Computed values

[r2SCAN+D3(BJ)-ATM] Sr4Y3Sc5O16 (Pm) (remark: doubtful: it includes the strain energy of another functional's geometry): energy of mixing from SrY2O4 and SrSc2O4 in the Pnma structure = 19.64 meV/atom
[PBEsol] Ba5SnS6 (C2/m) (remark: doubtful): mean electron effective mass = 0.45 electron masses
[GFN1-xTB (tight binding)] ordered In0.5Al0.5P (P-4m2): volume = 23.8 Å³ per atom
[PBEsol] Nb3C2 (R3m): density of states within about 0.2 eV of the Fermi level = 0.570 states/eV per atom, shear modulus (Hill average) = 105.4 GPa, Young's modulus (Hill average) = 276.9 GPa, elastic constant C11 = 437.2 GPa, elastic constant C12 = 123.9 GPa, elastic constant C13 = 171.7 GPa
[r2SCAN+rVV10] InNiF6 (R-3) (remark: doubtful: it includes the strain energy of another functional's geometry): formation energy = -2.36 eV per atom
[PET-MAD-S 1.6 (machine-learned potential)] In2GaAsP2 (I-4m2): volume = 24.6 Å³ per atom
[PET-OMat-S (machine-learned potential)] HfAgZn2 (Fm-3m): formation energy = -0.10 eV per atom
[rMS-RPBEl] CoNiSi2 (P4mm), in the PtNiSi2 lattice: computed band gap = 0.00 eV
[HSE06] FrNaCuPo2 (I-4m2): volume = 34.7 Å³ per atom
[HSE06] VRh (Cmmm), +1.6% [001] uniaxial strain: computed band gap = 0.00 eV
[r2SCAN] Nb2AlC (R-3m), ε_biax = +1.5% in the (0001) plane: strain normal to the (0001) plane = -1.176 %
[r2SCAN-L] AsTe (I4/mmm): density of states within about 0.2 eV of the Fermi level = 0.371 states/eV per atom, mean Fermi velocity = 11.55 10⁵ m/s
[SOGGA] NbReSSe3 (P3m1): density of states within about 0.2 eV of the Fermi level = 0.736 states/eV per atom, spin polarisation near the Fermi level = 3.04 %, largest spin moment on one atom = 0.126 μB
[Stillinger-Weber (force field)] Zn6SeTe5 (P-4m2): shear modulus (Hill average) = 22.90 GPa, Young's modulus (Hill average) = 60.66 GPa, elastic constant C11 = 89.30 GPa, elastic constant C12 = 38.13 GPa, elastic constant C13 = 45.50 GPa, elastic constant C33 = 81.34 GPa
[SCAN] Cs2TiF6 (Fm-3m): computed band gap = 5.60 eV
[r2SCAN] ordered CdI1.5Cl1.5 (C2): computed smallest direct gap = 2.720 eV
[r2SCAN-L] Cu2Ga3 (P-3m1): density of states within about 0.2 eV of the Fermi level = 0.384 states/eV per atom
[optPBE-vdW] ZrTiTa4Mo6 (C2/m): volume = 17.1 Å³ per atom
[r2SCAN] PtZn2In (I-4m2), in the PtAu2In lattice: resistivity times mean free path, ρλ (in the basal plane) = 13.40 10⁻¹⁶ Ω m², resistivity times mean free path, ρλ (along c) = 22.88 10⁻¹⁶ Ω m²
[HSE06] CaLu2S3 (P-3m1): computed band gap = 0.00 eV
[PBEsol] CsBaIrH6 (F-43m): bulk modulus = 31 GPa
[PET-OMat-S (machine-learned potential)] AlZn3 (R-3m): lowest optical phonon at the zone centre (negative if imaginary) = 89.96 cm⁻¹
[PBEsol+D3(BJ)] Cu2CdSnSe2Te2 (Fmm2): volume = 25.8 Å³ per atom
[GW (G₀W₀@HSE06)] 2H-WTe2 (P63/mmc), ε_biax = +2.4% in the (0001) plane: computed band gap = 0.97 eV [experimental value: WTe2 (1T', 6-layer polytype): band gap = 0.06 eV (quantum spin Hall monolayer on bilayer graphene/6H-SiC, scanning tunneling spectroscopy)]